Sr2Pd4CuGa3 (P-4m2, #115), Zn_Pd defect (site 1 of 3), with 6.25% zinc; r2SCAN meta-GGA; lattice constant a: 4.396 Å; lattice constant c: 10.17 Å; mean distance from the doped site to its 4 nearest neighbours: 2.536 Å; change in volume per atom: 0.442 %
HfNb3O6 (R-3, #148); r2SCAN meta-GGA; lattice constant a: 8.152 Å; lattice constant c: 14.55 Å
Cu4NiSi2S7 (P1, #1), Ge_Si defect, substitution level 1/4; DFT (PBEsol); lattice constant a: 5.207 Å; lattice constant b: 6.276 Å; lattice constant c: 8.097 Å; mean distance from the doped site to its 4 nearest neighbours: 2.273 Å; change in volume per atom: 0.991 %
Rb5Co2O4 (P-1, #2), Ir_Co defect (3-fold site), substitution level 1/8; r2SCAN meta-GGA; lattice constant a: 6.966 Å; lattice constant b: 9.288 Å; lattice constant c: 9.630 Å; mean distance from the doped site to its 3 nearest neighbours: 1.951 Å; change in volume per atom: 0.723 %
Ga3Al4N3As4 (Imm2, #44), Si_As defect (site 2 of 4), with 25% silicon; r2SCAN meta-GGA; lattice constant a: 3.560 Å; lattice constant b: 3.594 Å; lattice constant c: 36.80 Å; mean distance from the doped site to its 4 nearest neighbours: 2.448 Å; change in volume per atom: -0.409 %
TaSiC2 (Cm); r2SCAN meta-GGA; lattice constant a: 5.565 Å; lattice constant b: 3.213 Å; lattice constant c: 22.00 Å
B11 TiAg (P4/nmm), K substituting for Ti, 1 in 16; r2SCAN meta-GGA; lattice constant a: 2.920 Å; lattice constant c: 8.315 Å; mean distance from the doped site to its 12 nearest neighbours: 3.046 Å; change in volume per atom: 3.405 %
La3LuO6 (R-3); r2SCAN meta-GGA; lattice constant a: 10.10 Å; lattice constant c: 11.67 Å
Fe2CoAl4 (I4/mmm, #139), Sn_Al defect, substitution level 1/16; r2SCAN meta-GGA; lattice constant a: 5.659 Å; lattice constant c: 5.703 Å; mean distance from the doped site to its 6 nearest neighbours: 2.497 Å; change in volume per atom: 1.824 %
TaCo4Ag (F-43m); DFT (PBEsol); lattice constant a: 6.629 Å
LaZnSi (F222, #22); DFT (PBEsol); lattice constant a: 5.985 Å; lattice constant b: 5.986 Å; lattice constant c: 14.43 Å; density: 5.970 g/cm³; mean distance to the nearest neighbour: 2.669 Å; mean distance from Si to its 3 nearest neighbours: 2.413 Å
BaGa4Al3 (P4/mmm, #123), Zn_Al defect (8-fold site), with 16.7% zinc; r2SCAN meta-GGA; lattice constant a: 4.663 Å; lattice constant c: 7.826 Å; mean distance from the doped site to its 8 nearest neighbours: 2.641 Å; change in volume per atom: -1.401 %
CaHOAt (C2/m, #12), Se_At defect, substitution level 1/8; DFT (PBEsol); lattice constant a: 12.38 Å; lattice constant b: 4.008 Å; lattice constant c: 7.214 Å; mean distance from the doped site to its 2 nearest neighbours: 2.940 Å; change in volume per atom: -2.088 %
SrPdZnGe2 (I-4m2, #119), In_Pd defect, substitution level 1/5; r2SCAN meta-GGA; lattice constant a: 4.332 Å; lattice constant c: 10.80 Å; mean distance from the doped site to its 4 nearest neighbours: 2.713 Å; change in volume per atom: 2.549 %
ilmenite-type lithium niobate (R-3, #148), Gd_Nb defect, substitution level 1/8; DFT (PBEsol); lattice constant a: 5.329 Å; lattice constant c: 14.37 Å; mean distance from the doped site to its 6 nearest neighbours: 2.298 Å; change in volume per atom: 3.842 %
Zr3Ga5 (Cmcm); r2SCAN meta-GGA; lattice constant a: 8.864 Å; lattice constant b: 7.099 Å; lattice constant c: 9.020 Å
Ti2CoCu3Al2 (Pm, #6); r2SCAN meta-GGA; lattice constant a: 5.673 Å; lattice constant b: 3.222 Å; lattice constant c: 5.855 Å; β of the conventional cell: 90.42 °
Cd7ZnSe8 (Cm), Cl substituting for Se (site 1 of 8), 1 in 16; r2SCAN meta-GGA; lattice constant a: 29.12 Å; lattice constant b: 4.301 Å; lattice constant c: 7.507 Å; mean distance from the doped site to its 4 nearest neighbours: 2.775 Å; change in volume per atom: 1.287 %
NbPd12Sn3 (P4/mmm, #123), As_Sn defect (site 2 of 2), substitution level 1/6; r2SCAN meta-GGA; lattice constant a: 3.973 Å; lattice constant c: 15.96 Å; mean distance from the doped site to its 12 nearest neighbours: 2.831 Å; change in volume per atom: -0.498 %
Ru2NiCu (P2/m), Pd substituting for Ni, 1 in 8; DFT (PBEsol); lattice constant a: 4.494 Å; lattice constant b: 2.599 Å; lattice constant c: 4.516 Å; mean distance from the doped site to its 12 nearest neighbours: 2.641 Å; change in volume per atom: 0.997 %
HfIrRhSn (I-4m2, #119), Ta_Hf defect, substitution level 1/8; r2SCAN meta-GGA; lattice constant a: 4.219 Å; lattice constant c: 7.514 Å; mean distance from the doped site to its 12 nearest neighbours: 2.850 Å; change in volume per atom: -0.393 %
Zr4Co7Ge6 (Im-3m), Ag substituting for Zr, 1 in 8; r2SCAN meta-GGA; lattice constant a: 7.815 Å; mean distance from the doped site to its 12 nearest neighbours: 2.774 Å; change in volume per atom: -0.415 %
W2MoN3 (P-6m2), C substituting for N (next to 6 W), 1 in 12; DFT (PBEsol); lattice constant a: 2.852 Å; lattice constant c: 8.557 Å; mean distance from the doped site to its 6 nearest neighbours: 2.173 Å; change in volume per atom: 0.139 %
TiNb2Mn3 (P4/mmm); DFT (PBEsol); lattice constant a: 3.003 Å; lattice constant c: 8.978 Å; density: 8.176 g/cm³; mean distance to the nearest neighbour: 2.592 Å; shortest distance between two atoms: 2.587 Å